Simulation summary

Compound	Case	Method	Remark	Energy to desorb the etch product [eV]
fluorinated bixbyite Y2O3(111), with 3.1 F per nm²	reaction Y(hfac)2* + F* → Y vacancy + YF(hfac)2(g) at a top Y atom (originally bonded to 3 O and 3 F), 1.94 nm² cell	rev-vdW-DF2//r2SCAN+rVV10	not checked against measurements; a state may be metastable	6.40